DFT results

Compound  Symmetry  Case  Method  Remark  Result
La2Cs2SeSTe2  Pm  -  r2SCAN  -  mean atomic volume 39.0 Å³ per atom
6H-BaFeO3  P63/mmc  Mn substituting for Fe (site 2 of 2), 1 in 6  optB88-vdW  doubtful: it includes the strain energy of another functional's geometry  substitutional energy -1.25 eV
PdRhSe3  R-3  -  SOGGA11  -  DOS within ~0.4 eV of E_F 0.569 states/eV per atom
Au3Sb2  Pbam  (010) surface, 16.8 Å film  HISS+SOC  -  calculated VBM–CBM gap 0.00 eV
Ti5Ni3  P4/mmm  (110) face, film 6.3 angstroms in thickness  r2SCAN+rVV10  -  DOS within ~0.2 eV of E_F 1.351 states/eV per atom
La2Zn5Sn  P21/m  -  rev-vdW-DF2  -  DOS within ~0.4 eV of E_F 0.476 states/eV per atom
TaIrSi  F-43m  Os substituting for Ir, 1 in 16  r2SCAN+SOC  -  substitutional energy 1.69 eV
Hf4SSe6Te  Cm  2D sheet, 2-layer-thick film  r2SCAN+D3(BJ)  -  VBM depth below vacuum 5.45 eV
CsMnTe2  P-1  Pb substituting for Mn, 1 in 8  r2SCAN+rVV10  doubtful: it includes the strain energy of another functional's geometry  substitutional energy 1.15 eV
Sc3In3Ga2N8  P2/m  -  PBEsol  -  calculated widest band gap in the vicinity of the Fermi level 1.320 eV; calculated ε(lowest unoccupied) − ε(highest occupied) 1.320 eV
Zr6PtPd  Pm-3  Ti substituting for Zr, 1 in 24  HSE06  -  substitutional energy 0.09 eV
YAuAl  Pnma  Ga substituting for Au, substitution level 1/8  MS0  -  DOS within ~0.4 eV of E_F 0.482 states/eV per atom
PtAl4Si  R-3m  (10-10) face, film 7.3 angstroms in thickness  N12  -  work function 4.09 eV
HfZr3S6  C2/m  (010) face, film 16.0 angstroms in thickness  PBEsol  -  DOS within ~0.2 eV of E_F 0.404 states/eV per atom
TiPtS4  P-3m1  neutral Ti-on-Pt antisite, 36-atom host supercell  HSE12s  -  calculated widest band gap in the vicinity of the Fermi level 0.724 eV; calculated ε(lowest unoccupied) − ε(highest occupied) 0.724 eV
HfNi2Si3  C2/m  -  vdW-DF3-opt2  -  DOS within ~0.4 eV of E_F 0.352 states/eV per atom
SrCa4S5  C2/m  (100) face, film 11.6 angstroms in thickness  LDA  -  VBM depth below vacuum 4.72 eV
Sn3SiGe4  Pmm2  Sb substituting for Sn (next to 2 Ge and 2 Sn), substitution level 1/12  HSE06  -  DOS within ~0.4 eV of E_F 0.167 states/eV per atom
Ta5Nb2MoC8  C2/m  Zr substituting for Nb, substitution level 1/4  r2SCAN  -  cell parameter a 10.95 Å; b-axis lattice constant 6.319 Å; lattice parameter c 6.321 Å; avg. dopant–NN distance (6 neighbors) 2.281 Å; volumetric strain based on volume per atom 0.838 %
Ti4GaC2S  P-6m2  neutral S-site vacancy, 32-atom host supercell  HSE06  -  DOS within ~0.4 eV of E_F 0.263 states/eV per atom
BaFeRhAs2  I-4m2  (100) face, film 6.0 angstroms in thickness  r2SCAN+rVV10  -  DOS within ~0.2 eV of E_F 0.398 states/eV per atom; spin polarisation of the electronic states near the Fermi level -7.81 %; maximum local spin moment 2.707 μB
Sc8Se  P-62m  neutral Sc-site vacancy (12-fold site), 27-atom host supercell  HSE06  -  DOS within ~0.4 eV of E_F 0.685 states/eV per atom
WRhNi6  I4/mmm  (100) face, film 9.1 angstroms in thickness  HISS  -  DOS within ~0.2 eV of E_F 0.272 states/eV per atom; spin polarisation of the electronic states near the Fermi level 7.73 %; maximum local spin moment 1.436 μB
MgSc2Hf  P4/mmm  (110) face, film 9.0 angstroms in thickness  r2SCAN+SOC  -  DOS within ~0.2 eV of E_F 1.039 states/eV per atom